First-principles data

Compound & Space group & Method & Formation energy [eV/atom] \\
\hline
Ta2Ti4SnPb & C2 & SevenNet-0 (machine-learned potential) & -0.1 \\